Computed values

Task: estimate the ωB97X-D3(BJ) result for the gas-phase oxidative addition MoHCp(CO)2 + HCl → MoH2CpCl(CO)2.
Answer: Hirshfeld charge at the Mo center of the product 0.36 e